Calculated properties

formula, case, functional, remark, result
subsurface interstitial B under the Al/Ni-terminated NiAl(110) surface, "1.4 B atoms/nm², most stable site 2.15 to 4.3 Å deep", rev-vdW-DF2, "this method missed its lab check on pure metals; a whole plane shifted sideways, so it may depend on the slab's size", E_abs(B) vs. BH3(g) − 3/2 H2(g) (exothermic if < 0) 1.23 eV; relative energy vs. surface B 1.58 eV
interstitial carbon just below the rhodium (100) surface, "1.7 C atoms/nm², lowest-energy site 2.15–4.3 Å below the surface", rev-vdW-DF2, this method missed its lab check on pure metals, reaction energy for CH4(g) → C(absorbed) + 2 H2(g) (negative if exothermic) 1.97 eV; relative energy vs. surface C 1.38 eV
interstitial oxygen just below the iridium (111) surface, "1.7 O atoms/nm², lowest-energy site 2.15–4.3 Å below the surface", rev-vdW-DF2, this method missed its lab check on pure metals, "E_abs (O reference: H2O(g) − H2(g), exothermic if < 0) 4.49 eV; relative energy vs. surface O 4.05 eV"
interstitial hydrogen just below the copper (100) surface, "1.7 H atoms/nm², lowest-energy site 2.15–4.3 Å below the surface", rev-vdW-DF2, this method missed its lab check on pure metals, "dissolution energy of hydrogen (reference: 0.5 H2 gas, negative means exothermic) 0.44 eV; relative energy vs. surface H 0.54 eV"
subsurface carbon occupying an interstitial position in Si-terminated tetragonal WSi2(112), "areal carbon concentration 1.2 nm⁻², lowest-energy configuration with the atom in the first 2.15 Å below the surface", BEEF-vdW on rescaled rev-vdW-DF2 geometries, the same calculation in rev-vdW-DF2 missed its lab check on pure metals, reaction energy for CH4(g) → C(absorbed) + 2 H2(g) (negative if exothermic) 3.02 eV; relative energy vs. surface C 0.85 eV
subsurface hydrogen occupying an interstitial position in Si-terminated tetragonal MoSi2(112), "1.2 H atoms/nm², lowest-energy site 2.15–4.3 Å below the surface", rev-vdW-DF2, this method missed its lab check on pure metals, "dissolution energy of hydrogen (reference: 0.5 H2 gas, negative means exothermic) 0.90 eV; relative energy vs. surface H 1.44 eV"
interstitial boron just below the tantalum (110) surface, "areal boron concentration 1.6 nm⁻², lowest-energy configuration with the atom in the first 2.15 Å below the surface", rev-vdW-DF2, this method missed its lab check on pure metals, E_abs(B) vs. BH3(g) − 3/2 H2(g) (exothermic if < 0) -1.14 eV; relative energy vs. surface B -0.07 eV
interstitial H in the subsurface of Ni/Si-terminated NiSi(111), "axes b < a < c, 1.3 H atoms/nm², most stable site up to 2.15 Å deep", BEEF-vdW on rescaled rev-vdW-DF2 geometries, the same calculation in rev-vdW-DF2 missed its lab check on pure metals, "dissolution energy of hydrogen (reference: 0.5 H2 gas, negative means exothermic) 0.84 eV; relative energy vs. surface H 1.41 eV"